Task: estimate the r²SCAN result for ordered Mg₀.₅Cd₀.₅Se₀.₂₅Te₀.₇₅ (Amm2).
Answer: electron effective mass 0.16 m₀

Q: What does TASK give for ordered Mg₀.₅Zn₀.₅Se (Cmmm)?
A: The electron effective mass is 0.24 m₀.

Q: What does mTASK give for a two-dimensional (2D) nanosheet of ordered Hf₀.₇₅Zr₀.₂₅S₀.₅Se₁.₅ (Pm) (2-layer stack) (remark: doubtful)?
A: The electron effective mass is 0.44 m₀.

Q: What does r²SCAN give for ordered ZrMo₁.₅W₀.₅O₈ (P1)?
A: The electron effective mass is 1.82 m₀.

Task: estimate the PBEsol result for LiCaCoH6 (F-43m).
Answer: electron effective mass 0.65 m₀

Q: What does PBEsol give for BeCd₂ZnTe₄ (Cm)?
A: The electron effective mass is 0.10 m₀.

Task: estimate the PBEsol result for CsRbSn4Br10 (I422) (remark: doubtful).
Answer: electron effective mass 0.39 m₀

Task: estimate the rVV10 result for a two-dimensional (2D) nanosheet of HfSeH₂ (R3̄m) (1L).
Answer: electron effective mass 0.94 m₀

Task: estimate the LDA result for Cs₂MgBr₄ (I4/mmm).
Answer: electron effective mass 0.34 m₀

Q: What does PBEsol give for MgZn₅STe₃Se₂ (Pm)?
A: The electron effective mass is 0.11 m₀.

Task: estimate the LDA result for a two-dimensional (2D) nanosheet of HfSn₂S₄Se₂ (C2/m) (2-layer stack) (remark: doubtful: the gap is so narrow that the bands may be inverted).
Answer: electron effective mass 0.58 m₀

Q: What does TASK give for MgLi₂SiSe₃S (Cm) (remark: doubtful)?
A: The electron effective mass is 0.65 m₀.

Q: What does HISS give for Na₃Sr₂CaSb₂Bi (Amm2)?
A: The electron effective mass is 0.17 m₀.

Q: What does PBEsol give for Pb4CdS3Se2 (R3m) (remark: doubtful)?
A: The electron effective mass is 0.14 m₀.

Q: What does r²SCAN give for Al₅GaAsP₅ (R3) (remark: doubtful)?
A: The electron effective mass is 0.34 m₀.

Task: estimate the r²SCAN result for ordered Mg₀.₅Zn₀.₅SnP₂O₈ (C2/m).
Answer: electron effective mass 0.49 m₀